Computed values

formula	case	functional	result
the transition state of the gas-phase protolysis Pt(MeCp)(CH3)F2 + HF → Pt(MeCp)F3 + CH4	singlet path	ωB97X-D3(BJ)	r(Pt–C) for the bond being broken 2.24 Å; Mayer bond order for the Pt-C bond being cleaved 0.51; r(H–F) for the bond being broken 1.33 Å; Mayer bond order for the H-F bond being cleaved 0.29; length of the forming Pt–F bond 2.11 Å; Mayer's bond order for the nascent platinum-fluorine bond 0.38
intermediate along the protonolysis pathway Pt(CH2CHCH2)2(g) + HI(g) → Pt(CH2CHCH2)I(g) + CH3CHCH2(g)	singlet, containing the reactant's Pt–C bond and the product's Pt–I bond but no other reacting bond	ωB97X-D3(BJ)	distance between the Pt and C atoms whose bond is broken in the reaction 2.16 Å; Mayer bond order of the Pt–C bond broken in the reaction 1.60; distance between the H and I atoms whose bond is broken in the reaction 2.92 Å; Mayer bond order of the H–I bond broken in the reaction 0.04; r_Pt–I (bond formed during the reaction) 2.63 Å; Mayer bond index of the Pt-I bond that the reaction creates 0.74
reactant complex of the gas-phase protolysis Pt(CH3)2Cp(OH) + H2O → Pt(CH3)Cp(OH)2 + CH4	singlet spin state	ωB97X-D3(BJ)	distance between the Pt and C atoms whose bond is broken in the reaction 2.05 Å; Mayer bond order of the Pt–C bond broken in the reaction 0.92; distance between the H and O atoms whose bond is broken in the reaction 0.99 Å; Mayer bond order of the H–O bond broken in the reaction 0.96; r_Pt–O (bond formed during the reaction) 3.67 Å; Mayer bond index of the Pt-O bond that the reaction creates 0.03
transition state of the gas-phase protolysis Pt(CH3)3Cp + N2H4 → Pt(NH2NH)(CH3)2Cp + CH4	via the spin-singlet route	ωB97X-D3(BJ)	r(Pt–C) for the bond being broken 2.31 Å; Mayer bond order for the Pt-C bond being cleaved 0.46; r(H–N) for the bond being broken 1.32 Å; Mayer bond order for the H-N bond being cleaved 0.35; length of the forming Pt–N bond 2.17 Å; Mayer's bond order for the nascent platinum-nitrogen bond 0.74
transition state of the gas-phase protolysis Pt(CH3O)(CH3)(cod) + CH3OH → Pt(CH3O)2(cod) + CH4	singlet path; cod: 1,5-cyclooctadiene	ωB97X-D3(BJ)	r(Pt–C) for the bond being broken 2.44 Å; Mayer bond order for the Pt-C bond being cleaved 0.47; r(H–O) for the bond being broken 1.25 Å; Mayer bond order for the H-O bond being cleaved 0.40; length of the forming Pt–O bond 2.26 Å; Mayer's bond order for the nascent platinum-oxygen bond 0.30
reactant complex of the gas-phase ligand exchange PtH(MeCp)(CH3)2 + AlH3 → PtH2(MeCp)(CH3) + AlH2(CH3)	singlet spin state	ωB97X-D3(BJ)	distance between the Pt and C atoms whose bond is broken in the reaction 2.07 Å; Mayer bond order of the Pt–C bond broken in the reaction 0.93; distance between the Al and H atoms whose bond is broken in the reaction 1.60 Å; Mayer bond order of the Al–H bond broken in the reaction 0.92; r_Pt–H (bond formed during the reaction) 3.31 Å; Mayer bond index of the Pt-H bond that the reaction creates 0.02